DFT results

| Compound | Space group | System | Theory | Remark | Result |
|---|---|---|---|---|---|
| Hf3Cr2Mn7 | C2/m, no. 12 | neutral manganese on the hafnium site (20-fold site), 36-site supercell | GGA-PBEsol | doubtful | density of states within about 0.4 eV of the Fermi level 1.262 states/eV per atom; spin polarisation near the Fermi level 12.79 %; net spin moment of the cell 5.375 μB; largest spin moment on one atom 3.349 μB |
| Mg4FePt5Pd4 | Cm, no. 8 | intermediate defect pair | EAM (force field) | - | interaction energy of the pair (negative for attraction) -0.437 eV |
| Cd5Zn3Se6Te2 | R3m, no. 160 | zinc-site indium (site 1 of 3), on 1 of 9 sublattice sites | PBEsol+D3(BJ) | doubtful: it includes the strain energy of another functional's geometry | substitution energy 0.63 eV |
| ZrPt7Ge2(100) surface | I4/mmm, no. 139 | 4.0 Å thick | r²SCAN | - | mean distance to the nearest neighbour 2.532 Å; distance between the film's outermost nuclei 2.376 Å; shortest distance between two atoms 2.471 Å |